DFT results

[r2SCAN] Cd2Zn3Se3TeS (space group #8): V/N = 25.3 Å3/atom
[r2SCAN] delafossite PdCoO2 (space group #166), -0.8% biaxial strain parallel to (10-10): V/N = 10.1 Å3/atom